Computed values

SrPtIn3 [I4mm] by r2SCAN meta-GGA -> absorption cross section per unit volume of a small sphere in water from 400 to 700 nm 23 μm²/μm³, absorption cross section per unit volume of a small sphere in water from 700 to 1350 nm 4.7 μm²/μm³
Al7Ga3Zn2 [P2/m] by r2SCAN meta-GGA -> absorption cross section per unit volume of a small sphere in water from 400 to 700 nm 2.8 μm²/μm³, absorption cross section per unit volume of a small sphere in water from 700 to 1350 nm 0.81 μm²/μm³
TlAu3Na2As2 [R-3m] by r2SCAN meta-GGA -> absorption cross section per unit volume of a small sphere in water from 400 to 700 nm 14 μm²/μm³, absorption cross section per unit volume of a small sphere in water from 700 to 1350 nm 3.3 μm²/μm³
Ta2Ga2Al [C2/c] by r2SCAN meta-GGA -> absorption cross section per unit volume of a small sphere in water from 400 to 700 nm 12 μm²/μm³, absorption cross section per unit volume of a small sphere in water from 700 to 1350 nm 5.4 μm²/μm³
AgMgY [P-62m] by r2SCAN meta-GGA -> absorption cross section per unit volume of a small sphere in water from 400 to 700 nm 25 μm²/μm³, absorption cross section per unit volume of a small sphere in water from 700 to 1350 nm 5.7 μm²/μm³
Pt4Pd [Immm] by r2SCAN meta-GGA -> absorption cross section per unit volume of a small sphere in water from 400 to 700 nm 11 μm²/μm³, absorption cross section per unit volume of a small sphere in water from 700 to 1350 nm 2.0 μm²/μm³
Sn3AuCa4 [P4/mmm] by r2SCAN meta-GGA -> absorption cross section per unit volume of a small sphere in water from 400 to 700 nm 30 μm²/μm³, absorption cross section per unit volume of a small sphere in water from 700 to 1350 nm 3.5 μm²/μm³
Ga2Ni2Mg [P-3m1] by r2SCAN meta-GGA -> absorption cross section per unit volume of a small sphere in water from 400 to 700 nm 18 μm²/μm³, absorption cross section per unit volume of a small sphere in water from 700 to 1350 nm 7.8 μm²/μm³
Al5PdRhCa [Imm2] by r2SCAN meta-GGA -> absorption cross section per unit volume of a small sphere in water from 400 to 700 nm 21 μm²/μm³, absorption cross section per unit volume of a small sphere in water from 700 to 1350 nm 4.7 μm²/μm³
Fe5Si [Cmmm] by r2SCAN meta-GGA -> absorption cross section per unit volume of a small sphere in water from 400 to 700 nm 16 μm²/μm³, absorption cross section per unit volume of a small sphere in water from 700 to 1350 nm 5.3 μm²/μm³
Ir5Y6 [Immm] by r2SCAN meta-GGA -> absorption cross section per unit volume of a small sphere in water from 400 to 700 nm 22 μm²/μm³, absorption cross section per unit volume of a small sphere in water from 700 to 1350 nm 4.8 μm²/μm³
Zn3Zr [Pmmn] by r2SCAN meta-GGA -> absorption cross section per unit volume of a small sphere in water from 400 to 700 nm 18 μm²/μm³, absorption cross section per unit volume of a small sphere in water from 700 to 1350 nm 6.8 μm²/μm³